Calculated properties

WIr₅Al₄ (P4/mmm) was studied in GGA-PBEsol (remark: without LO-TO splitting), where its highest optical phonon frequency at Γ equals 444 cm⁻¹.

ZrO (P4/nmm) was studied in GGA-PBEsol (remark: without LO-TO splitting), where its highest optical phonon frequency at Γ equals 489 cm⁻¹.

HfPd₃Au₂ (Cmmm) was studied in HSE12 (remark: without LO-TO splitting), where its highest optical phonon frequency at Γ equals 174 cm⁻¹.

Ti2AgAl3 (R-3m) was studied in HSE06 hybrid DFT (remark: without LO-TO splitting), where its highest optical phonon frequency at Γ equals 509 cm⁻¹.

Within PET-OMAD-S+D3(BJ) (machine-learned potential), Li2TlGaS4 (I-4) (remark: without LO-TO splitting) is found to have a highest optical phonon frequency at Γ of 447 cm⁻¹.

Within r2SCAN meta-GGA, Ca₃MgPSbI₂ (Pm) (on the lattice of Ca3MgPAsI2) (remark: without LO-TO splitting) is found to have a highest optical phonon frequency at Γ of 312 cm⁻¹.

Cs₂BaCl₂Br₂ (I4/mmm) was studied in r2SCAN meta-GGA (remark: without LO-TO splitting), where its highest optical phonon frequency at Γ equals 232 cm⁻¹.

Within GGA-PBEsol, IrPt₂Ag (Pmmm) (on the lattice of IrPt2Cu) (remark: without LO-TO splitting) is found to have a highest optical phonon frequency at Γ of 242 cm⁻¹.

Hf4AgC2S (P-6m2) was studied in MACE-MPA-0 (machine-learned potential) (remark: without LO-TO splitting), where its highest optical phonon frequency at Γ equals 447 cm⁻¹.

Within r2SCAN meta-GGA, AuGeAs₂ (C2/m) (-0.75% biaxial strain in the (010) plane) (remark: without LO-TO splitting) is found to have a highest optical phonon frequency at Γ of 250 cm⁻¹.

Within r2SCAN meta-GGA, Cs2AgAuTiS4 (C222) (at 0.5 GPa) (remark: without LO-TO splitting) is found to have a highest optical phonon frequency at Γ of 405 cm⁻¹.

Within GGA-PBEsol, Mg₃ZnSeTe₃ (Cm) (remark: without LO-TO splitting) is found to have a highest optical phonon frequency at Γ of 288 cm⁻¹.

RbCaSbCl6 (P312) was studied in r2SCAN meta-GGA (remark: without LO-TO splitting), where its highest optical phonon frequency at Γ equals 255 cm⁻¹.

In₃Al₂N₄As (R3m) (-3% biaxial strain in the (10-10) plane) was studied in PET-OMat-S (machine-learned potential) (remark: without LO-TO splitting), where its highest optical phonon frequency at Γ equals 755 cm⁻¹.

Within GGA-PBEsol, BaPd2Ga (R-3m) (remark: without LO-TO splitting) is found to have a highest optical phonon frequency at Γ of 202 cm⁻¹.

PtMn (Pm3̄m) was studied in PET-OMat-S (machine-learned potential) (remark: not the ground state; without LO-TO splitting), where its highest optical phonon frequency at Γ equals 194 cm⁻¹.